Simulation summary

When [Ga(C2H3N3)2(H2O)4]³⁺ in aqueous solution (octahedral, singlet, ligand bound by 2 ring N, protonated at ring N ×2; ligand, in any protonation state: 1,2,4-triazole) is calculated with B3LYP-D4/C-PCM with no outer waters, the shortest bond length from Ga to the ligand's ring N is 2.020 Å, the longest bond length from Ga to the ligand's ring N is 2.025 Å, the distance from Ga to the nearest coordinated water oxygen is 2.009 Å and the longest Ga–water bond distance is 2.039 Å.